DFT results

formula & symmetry & case & measured & functional & E$_{vac}$ − E$_{F}$ [eV] \\
\hline
epsilon-FeSi-type NiSi(001) surface & - & 8.9 Å film & NiSi (Pnma): work function 4.82 eV & GGA-PBEsol & 4.80 \\
Sn$_{4}$As$_{3}$(10-11) surface & R-3m & 10.7 Å film & - & r²SCAN & 4.51 \\
Heusler ScCu$_{2}$In(110) surface & Fm-3m & 4.5 Å film & - & GGA-PBE & 4.07 \\
Ni & - & (0001) film, about 10 Å thick & - & vdW-DF2 & 4.92 \\
NiAu & C2/m & (001) surface, 8.6 Å film & - & vdW-DF-C09 & 5.06 \\
LuAuSn(110) surface & F-43m & 9.4 Å film & - & r²SCAN & 3.99 \\
LiAg & - & (110) surface slab, about 11 Å thick, with Y for the outermost Li & - & GGA-PBEsol & 3.01 \\
B20 CoGe & P213 & (001) surface, 9.3 Å film & - & GGA-PBEsol & 4.57 \\